DFT results

crystal, symmetry, case, theory, remark, result
Y2MnSe2S2, Imma, -, PBEsol, -, mean distance from Se to its 4 nearest neighbours 2.745 Å
LaTi2Zn9, "C2/m, #12", "neutral vacancy on the Ti sublattice, 36-site supercell", optPBE-vdW, -, density of states within about 0.4 eV of the Fermi level 0.578 states/eV per atom; spin polarisation near the Fermi level -5.99 %; net spin moment of the cell 5.25 μB; largest spin moment on one atom 0.785 μB
Mg2YAu, Cmcm, "(100) surface, 10.9 Å film", PBEsol, -, surface energy 1.1 J/m²
CuMg5, -, "thin (10-10)-oriented layer, film thickness ca. 9 Å, Miller–Bravais indices {11-20} in the hexagonal parent, Zn substitution at the outermost Mg positions", optB88-vdW, doubtful, density of states within about 0.2 eV of the Fermi level 0.414 states/eV per atom
CaCu2P2, "I4/mmm, #139", "neutral vacancy on the Cu sublattice, 25-atom cell, chemical potentials of the pure elements", PBEsol, -, defect formation energy 0.0 eV
MnAuCu6, P-6m2, "neutral Cu vacancy (site 1 of 2), 24-atom cell", BEEF-vdW, not the ground state, density of states within about 0.4 eV of the Fermi level 0.441 states/eV per atom; spin polarisation near the Fermi level -30.03 %; net spin moment of the cell 11.9 μB; largest spin moment on one atom 3.834 μB
digallium pentatelluride, "I4/m, #87", "Zn atom occupying a Ga lattice site, 25% Zn-doped", r2SCAN, -, lattice constant a 7.988 Å; lattice constant c 6.981 Å; mean distance from the doped site to its 4 nearest neighbours 2.668 Å; change in volume per atom -3.078 %
B2K2S7, "P-1, #2", "neutral vacancy on the S sublattice (site 3 of 4), 44-atom cell, chemical potentials of the pure elements", r2SCAN, -, defect formation energy 0.7 eV